compound & symmetry & functional & result \\
\hline
Ba2Bi2O2Te3 & C2/m & r2SCAN+rVV10 & shear modulus 21 GPa; elastic modulus 54 GPa \\
VRe2 & I4/mmm & r2SCAN & K_0 333 GPa \\